First-principles data

Crystal & Case & Functional & Remark & Result \\
\hline
Si(100)-(2×1), with one Cl on each dimer atom & surface Si atom (bonded to 4 Si and Cl; 2.9 Å below the adsorbate-free surface's top heavy atom) beside intact adsorbed 1,3-dimethylimidazol-2-ylidene, coverage 0.85 per nm² & PBEsol ΔSCF on r2SCAN+rVV10 geometries & a bond of the surface opens & E$_B$(Si 2p3/2) (adsorbate-free surface E$_{vac}$ = 0, calibrated to one experimental line) 105.35 eV; Si 2p3/2 BE shift from the substrate signal 0.34 eV \\
bare NiSi(010), in the setting Pnma, whose b is the shortest axis & surface Si atom (bonded to 4 Ni and Si, and to N of the adsorbate; level with the adsorbate-free surface's top heavy atom) beside intact adsorbed NH3, coverage 0.89 per nm² & RPBE ΔSCF on r2SCAN+rVV10 geometries & its lab check passed, but had no case like this; the thin slab distorts; the surface is metastable, as it has a lower form & Si 2p3/2 core-level binding energy relative to E$_F$ (calibrated against one experimental peak) 99.97 eV; Si 2p3/2 BE shift from the substrate signal 0.29 eV \\
OH-terminated α-quartz SiO$_2$(0001) with 9.7 OH nm⁻² as geminal silanols & surface Si atom (bonded to 3 O, and to N of the adsorbate; 1.0 Å below the adsorbate-free surface's top heavy atom) beside reacted NH (turned into H2NO (with OH from the slab, on Si)), coverage 0.70 per nm² & PBEsol ΔSCF on r2SCAN+rVV10 geometries & its lab check passed, but had no case like this; other products may be lower & E$_B$(Si 2p3/2) (adsorbate-free surface E$_{vac}$ = 0, calibrated to one experimental line) 108.13 eV; Si 2p3/2 BE shift from the substrate signal -0.31 eV \\
clean Si-Co-Si trilayer-terminated CoSi$_2$(111) & surface Si atom (bonded to 3 Co and 3 Si, and to Cl of the adsorbate; 0.1 Å below the adsorbate-free surface's top heavy atom) beside reacted SiMeCl3 (split into CH3Cl2Si (on Co and Si) and Cl (on Co and Si)), coverage 0.91 per nm² & PBEsol ΔSCF on r2SCAN+rVV10 geometries & its lab check passed, but had no case like this; other products may be lower & Si 2p3/2 core-level binding energy relative to E$_F$ (calibrated against one experimental peak) 99.73 eV; Si 2p3/2 BE shift from the substrate signal 0.15 eV \\
amorphous Si3N4 with 4.3 NH2 and 4.3 NH per nm² & Si atom (bonded to 2 H and 2 Cl, and to N of the surface) of intact adsorbed SiH2Cl2, coverage 0.86 per nm² & HSE06 ΔSCF on r2SCAN+rVV10 geometries & its lab check passed, but had no case like this; one small patch, and a learned potential made the glass; the surface is metastable, as it has a lower form & E$_B$(Si 2p3/2) (adsorbate-free surface E$_{vac}$ = 0, calibrated to one experimental line) 105.97 eV; Si 2p3/2 BE shift from the substrate signal 0.71 eV \\
amorphous InGaZnO4 with 6.9 OH per nm² & Si atom (bonded to 3 H and N, and to O of the surface) of intact adsorbed trisilylamine, coverage 0.86 per nm² & HSE06 ΔSCF on r2SCAN+rVV10 geometries & its lab check passed, but had no case like this; one small patch, and a learned potential made the glass; the surface is metastable, as it has a lower form; at best metastable, as a reacted form is lower & E$_B$(Si 2p3/2) (adsorbate-free surface E$_{vac}$ = 0, calibrated to one experimental line) 105.85 eV \\
clean C54 TiSi$_2$(001) surface & surface Si atom (bonded to 2 Si and 4 Ti, and to Ru of the adsorbate; 0.1 Å above the adsorbate-free surface's top heavy atom) beside intact adsorbed RuCp2, coverage 0.64 per nm² & PBEsol ΔSCF on r2SCAN+rVV10 geometries & its lab check passed, but had no case like this; the thin slab distorts; the surface is metastable, as it has a lower form; partly dissociated, with a bond stretched by over 18% & Si 2p3/2 core-level binding energy relative to E$_F$ (calibrated against one experimental peak) 99.44 eV; Si 2p3/2 BE shift from the substrate signal 0.28 eV \\
Si$_{0.5}$Ge$_{0.5}$(100)-(2×1) with the dangling bond of every dimer atom saturated by one H & surface Si atom (bonded to 3 Ge, and to C of the adsorbate; level with the adsorbate-free surface's top heavy atom) beside reacted CH2 (turned into CH3 (with H from the slab, on Si)), coverage 0.82 per nm² & PBEsol ΔSCF on r2SCAN+rVV10 geometries & one random arrangement of the alloy; other products may be lower & E$_B$(Si 2p3/2) (adsorbate-free surface E$_{vac}$ = 0, calibrated to one experimental line) 104.30 eV; Si 2p3/2 BE shift from the substrate signal 0.22 eV \\
adsorbate-free Ru(0001) & Si atom (in C3H9Si; bonded to 3 C, and to 3 Ru of the surface) of reacted SiMe3Cl (split into C3H9Si (on Ru) and Cl (on Ru)), coverage 0.99 per nm² & r2SCAN ΔSCF on r2SCAN+rVV10 geometries & its lab check passed, but had no case like this; other products may be lower & Si 2p3/2 core-level binding energy relative to E$_F$ (calibrated against one experimental peak) 99.66 eV \\
Mo(110) surface with a 1/2 ML (2×1) oxygen overlayer in threefold sites & Si atom (in C3H7Cl2Si; bonded to C and 2 Cl, and to O of the surface) of reacted Si(nPr)Cl3 (split into C3H7Cl2Si (on O) and Cl (on Mo)), coverage 0.89 per nm² & PBEsol ΔSCF on r2SCAN+rVV10 geometries & its lab check passed, but had no case like this; other products may be lower & Si 2p3/2 core-level binding energy relative to E$_F$ (calibrated against one experimental peak) 102.41 eV \\
hydroxyl-covered (0001) face of alpha-Al$_2$O$_3$ bearing 15.3 bridged OH groups per square nanometre & Si atom (in SiH3; bonded to 3 H, and to O of the surface) of the adsorbed product of the step O-H* + Si2H6 → O-SiH3* + SiH4, coverage 0.73 per nm² & PBEsol ΔSCF on r2SCAN+rVV10 geometries & its lab check passed, but had no case like this; the product may have lower forms & E$_B$(Si 2p3/2) (adsorbate-free surface E$_{vac}$ = 0, calibrated to one experimental line) 105.50 eV \\